| crystal | symmetry | method | conduction-band effective mass [m_e] |
|---|---|---|---|
| LiLuO₂ | I4₁/amd | r2SCAN meta-GGA | 0.45 |